Simulation summary

With AM05, we obtain for Lu2CoRu5B4 (lutetium cobalt ruthenium boride) (space group Cmmm, No. 65) (+2% equibiaxial strain in (010)) a density of states within about 0.4 eV of the Fermi level of 0.686 states/eV per atom, an energy relative to the unstrained cell of 12.11 meV/atom and a mean in-plane stress, positive in tension of 7.219 GPa.